r2SCAN meta-GGA gives monolayer CuInP$_{2}$S$_{6}$ in the CuInP$_{2}$S$_{6}$-type structure (+1% isotropic in-plane strain, structural relaxation from a polar state, polarization directed upward) (remark: the same calculation in r2SCAN+rVV10 missed its lab check) a height of the mobile cation above the layer's middle of 1.384 Å.